## Pca2_1 HfO2 (101) slab in vacuum (4 cation layers), polar axis ∥ c, H2O adsorbed on both sides (3 per side per 36 Å² cell), the positive side losing 1 H⁺ per cell to the negative side
PBEsol on r²SCAN+rVV10 geometries results
remark: not checked against measurements
surface energy (mean of both faces, relative to the crystal and free H2O at 0 K): -0.18 J/m2
energy relative to the bulk monoclinic (P21/c) phase and free H2O at 0 K: -40.4 meV per cation
energy of the crystal that it was cut from relative to the bulk monoclinic (P21/c) phase: 60.0 meV per cation
energy change from the bare film (per cell, taking up H2O, negative if favorable): -9.016 eV

## Pca2_1 ZrO2 (010) slab in vacuum (6 cation layers), polar axis along c, under -1.5% biaxial strain, clean surfaces
one-shot HSE06 on r²SCAN+rVV10 orbitals and geometries results
remark: not checked against measurements
surface energy (mean of both faces, relative to the equally strained crystal): 1.82 J/m2
energy relative to the bulk monoclinic (P21/c) phase without strain: 571.0 meV per cation
energy of the equally strained crystal that it was cut from relative to the bulk monoclinic (P21/c) phase without strain: 79.4 meV per cation

## vacuum-separated Hf0.5Zr0.5O2 (110) slab containing 4 cation planes and constructed from the tetragonal structure (space group P42/nmc), cations ordered in alternating Hf and Zr planes, 2 H2O added to each face of the 26 Å² surface cell, Miller indices for a 3.6 × 3.6 × 5.2 Å cell
one-shot HSE06 on r²SCAN+rVV10 orbitals and geometries results
remark: the same calculation in r2SCAN+rVV10 missed its lab check
surface energy (mean of both faces, relative to the crystal and free H2O at 0 K): -0.12 J/m2